* Ta2Pt3S8 in Pbam, holes: r2SCAN + SOC (remark: The undoped crystal's own electrons and holes change the coefficient by 10 μV/K or more up to 10¹⁸ per cm³ at 600 K and up to 10¹⁹ at 900 K, and the second set's often at heavier doping and lower temperature too. Those values, of which some even have their sign reversed, hang on the gap, and on giving electrons and holes the same relaxation time. r2SCAN usually makes a gap too narrow. HSE06 gives these bands a gap of 1.15 eV) Seebeck coefficient at 600 K and a carrier concentration of 1e+18 cm⁻³ 615 uV/K, Seebeck coefficient at 600 K and a carrier concentration of 1e+19 cm⁻³ 433 uV/K, Seebeck coefficient at 600 K and a carrier concentration of 1e+20 cm⁻³ 239 uV/K, Seebeck coefficient at 600 K and a carrier concentration of 1e+21 cm⁻³ 93 uV/K
* ThBaBr6 in Pmma, p-type conduction: HSE06 + SOC Seebeck coefficient at 600 K and a carrier concentration of 1e+18 cm⁻³ 691 uV/K, Seebeck coefficient at 600 K and a carrier concentration of 1e+19 cm⁻³ 493 uV/K, Seebeck coefficient at 600 K and a carrier concentration of 1e+20 cm⁻³ 298 uV/K, Seebeck coefficient at 600 K and a carrier concentration of 1e+21 cm⁻³ 126 uV/K
* CdSO4 in Cmcm, mobile electrons: r2SCAN + SOC Seebeck coefficient at 600 K and a carrier concentration of 1e+18 cm⁻³ -479 uV/K, Seebeck coefficient at 600 K and a carrier concentration of 1e+19 cm⁻³ -284 uV/K, Seebeck coefficient at 600 K and a carrier concentration of 1e+20 cm⁻³ -113 uV/K
* Sc4SeS5 in C2/m, mobile electrons: r2SCAN + SOC (remark: The undoped crystal's own electrons and holes change the coefficient by 10 μV/K or more up to 10¹⁹ per cm³ at 600 K and up to 10¹⁹ at 900 K, and the second set's often at heavier doping and lower temperature too. Those values hang on the gap, and on giving electrons and holes the same relaxation time. r2SCAN usually makes a gap too narrow. HSE06 gives these bands a gap of 0.95 eV) Seebeck coefficient at 600 K and a carrier concentration of 1e+18 cm⁻³ -261 uV/K, Seebeck coefficient at 600 K and a carrier concentration of 1e+19 cm⁻³ -333 uV/K, Seebeck coefficient at 600 K and a carrier concentration of 1e+20 cm⁻³ -155 uV/K, Seebeck coefficient at 600 K and a carrier concentration of 1e+21 cm⁻³ -24 uV/K
* orthorhombic CeSrO3, p-type conduction: HSE06 + SOC Seebeck coefficient at 600 K and a carrier concentration of 1e+18 cm⁻³ 788 uV/K, Seebeck coefficient at 600 K and a carrier concentration of 1e+19 cm⁻³ 589 uV/K, Seebeck coefficient at 600 K and a carrier concentration of 1e+20 cm⁻³ 392 uV/K, Seebeck coefficient at 600 K and a carrier concentration of 1e+21 cm⁻³ 202 uV/K
* GaLi in Fd-3m, p-type conduction: r2SCAN + SOC (remark: The undoped crystal's own electrons and holes change the coefficient by 10 μV/K or more up to 10²⁰ per cm³ at 300 K, up to 10²⁰ at 600 K and up to 10²⁰ at 900 K, and the second set's often at heavier doping and lower temperature too. Those values, of which some even have their sign reversed, hang on the overlap, and on giving electrons and holes the same relaxation time. r2SCAN can close a real gap. HSE06 gives these bands no gap) Seebeck coefficient at 600 K and a carrier concentration of 1e+18 cm⁻³ -10 uV/K, Seebeck coefficient at 600 K and a carrier concentration of 1e+19 cm⁻³ -9 uV/K, Seebeck coefficient at 600 K and a carrier concentration of 1e+20 cm⁻³ 1 uV/K, Seebeck coefficient at 600 K and a carrier concentration of 1e+21 cm⁻³ 26 uV/K
* CaMo2O7 in P21, electrons: r2SCAN + SOC (remark: The electrons are so heavy that they may hop rather than move in bands, which the calculation assumes) Seebeck coefficient at 600 K and a carrier concentration of 1e+18 cm⁻³ -795 uV/K, Seebeck coefficient at 600 K and a carrier concentration of 1e+19 cm⁻³ -597 uV/K, Seebeck coefficient at 600 K and a carrier concentration of 1e+20 cm⁻³ -398 uV/K, Seebeck coefficient at 600 K and a carrier concentration of 1e+21 cm⁻³ -199 uV/K
* ZnMg2P2 in P3m1, p-type conduction: HSE06 + SOC Seebeck coefficient at 600 K and a carrier concentration of 1e+18 cm⁻³ 570 uV/K, Seebeck coefficient at 600 K and a carrier concentration of 1e+19 cm⁻³ 375 uV/K, Seebeck coefficient at 600 K and a carrier concentration of 1e+20 cm⁻³ 203 uV/K, Seebeck coefficient at 600 K and a carrier concentration of 1e+21 cm⁻³ 95 uV/K